DFT results

DFT-r2SCAN predicts that wurtzite AlN co-doped with Ti on 2.08% of cation sites and C on 2.08% of anion sites (zero pressure, single Al47TiCN47 SQS realization, uniform (no nucleation or domain walls) switching through the layered hexagonal structure) (remark: not checked against measurements) has an energy barrier for polarization reversal of 223.4 meV per formula unit, an end-point energy difference of the switching path (final minus initial) at fixed dopant arrangement of 8.1 meV per formula unit and a ½ΔP on switching, c-axis component of 133.8 μC/cm2. r²SCAN+rVV10 predicts that polar o-Hf0.5Zr0.5O2 co-doped on the cation sublattice with Ge (3.12%) and Ce (3.12%) (zero stress, single Hf15Zr15GeCeO64 SQS, homogeneous polarization switching via Pbcm, O ions crossing the cation planes) (remark: not checked against measurements) has an energy barrier for polarization reversal of 148.9 meV per formula unit, an end-point energy difference of the switching path (final minus initial) at fixed dopant arrangement of 2.1 meV per formula unit and a ½ΔP on switching, c-axis component of 71.9 μC/cm2. DFT-r2SCAN gives wurtzite AlN with Mg on 12.5% of the cation sites and Zr on 12.5% of the cation sites, with the dopants filling adjacent basal planes in turn (stress-free, Al36Mg6Zr6N48 cell, uniform polarization reversal through the layered hexagonal structure) (remark: not checked against measurements) an energy barrier for polarization reversal of 184.8 meV per formula unit, an end-point energy difference of the switching path (final minus initial) at fixed dopant arrangement of 0.0 meV per formula unit and a ½ΔP on switching, c-axis component of 126.4 μC/cm2. DFT (LDA) gives polar orthorhombic (Pca21) HfO2 with Y on 6.25% of the cation sites and compensating vacancies on 1.56% of the O sites ((111) thin film, -2% epitaxial strain, one Hf30Y2O63 SQS supercell, lowest unconstrained path found for ferroelectric switching of 32 f.u.) (remark: not checked against measurements) an energy barrier for polarization reversal of 35.6 meV per formula unit. DFT-PBEsol gives polar orthorhombic (Pca21) ZrO2 with Ga on 6.25% of the cation sites and compensating vacancies on 1.56% of the O sites ((001) film at +2% biaxial strain, one quasi-random Zr30Ga2O63 cell, uniform polarization reversal with oxygen crossing the cation planes, through Pbcm) (remark: not checked against measurements) an energy barrier for polarization reversal of 147.5 meV per formula unit, an end-point energy difference of the switching path (final minus initial) at fixed dopant arrangement of 7.3 meV per formula unit and a ½ΔP on switching, c-axis component of 73.6 μC/cm2. DFT-r2SCAN predicts that wurtzite-structure Al0.75Sc0.25N with 6.25% cation-site occupancy by hafnium and 2.08% charge-compensating metal-site vacancies ((0001) thin film, -1% epitaxial strain, one Al32Sc12Hf3N48 SQS supercell, lowest unconstrained path found for ferroelectric switching of 48 f.u.) (remark: not checked against measurements) has an energy barrier for polarization reversal of 63.2 meV per formula unit. DFT (LDA) predicts that polar orthorhombic (Pca21) HfO2 with Lu on 6.25% of the cation sites and compensating vacancies on 1.56% of the O sites (uniform switching with polar-spacer interchange, (001) film, ε_biax = -2%, one quasirandom Hf30Lu2O63 cell) (remark: not checked against measurements) has an energy barrier for polarization reversal of 61.8 meV per formula unit, an end-point energy difference of the switching path (final minus initial) at fixed dopant arrangement of 20.5 meV per formula unit and a ½ΔP on switching, c-axis component of 56.8 μC/cm2. DFT (LDA) predicts that polar orthorhombic (Pca21) Hf0.5Zr0.5O2 with uncompensated vacancies on 1.56% of the O sites ((001) film at 0% biaxial strain, one quasi-random Hf16Zr16O63 cell, uniform polarization reversal through the tetragonal structure) (remark: not checked against measurements) has an energy barrier for polarization reversal of 60.2 meV per formula unit, an end-point energy difference of the switching path (final minus initial) at fixed dopant arrangement of -0.3 meV per formula unit and a ½ΔP on switching, c-axis component of 57.7 μC/cm2. DFT-r2SCAN predicts that o-ZrO2 (Pca2_1) anion-codoped with N (1.56% of the anion sites) and F (1.56% of the anion sites) (tetragonal-phase-mediated homogeneous ferroelectric switching, Zr32O62NF supercell, zero external stress) (remark: not checked against measurements) has an energy barrier for polarization reversal of 42.4 meV per formula unit, an end-point energy difference of the switching path (final minus initial) at fixed dopant arrangement of 2.3 meV per formula unit and a ½ΔP on switching, c-axis component of 50.0 μC/cm2. r²SCAN+rVV10 predicts that wurtzite AlN alloyed with Sr and Ge at 12.5% and 12.5% of the cation sites, respectively (zero external stress, single Al36Sr6Ge6N48 SQS cell, lowest-lying free (unconstrained) switching path found, 48-f.u. cell) (remark: not checked against measurements) has an energy barrier for polarization reversal of 65.9 meV per formula unit. DFT-PBEsol predicts that V,N-codoped polar orthorhombic ZrO2 (Pca2₁) with V on 12.5% of cation sites and N on 6.25% of anion sites (unstressed, a single quasi-random Zr28V4O60N4 supercell, uniform P reversal in which polar and spacer layers trade places) (remark: not checked against measurements; the polar phase is strongly distorted; a more distorted form of the stress-free polar phase is lower) has an energy barrier for polarization reversal of 21.4 meV per formula unit, an end-point energy difference of the switching path (final minus initial) at fixed dopant arrangement of 18.1 meV per formula unit and a ½ΔP on switching, c-axis component of 34.3 μC/cm2. DFT-PBEsol predicts that polar o-Hf0.5Zr0.5O2 co-doped on the cation sublattice with Sr (6.25%) and Ta (12.5%) (stress-free, one Hf13Zr13Ta4Sr2O64 SQS, homogeneous ferroelectric reversal along the tetragonal-mediated path) (remark: not checked against measurements) has an energy barrier for polarization reversal of 45.6 meV per formula unit, an end-point energy difference of the switching path (final minus initial) at fixed dopant arrangement of -14.7 meV per formula unit and a ½ΔP on switching, c-axis component of 50.9 μC/cm2.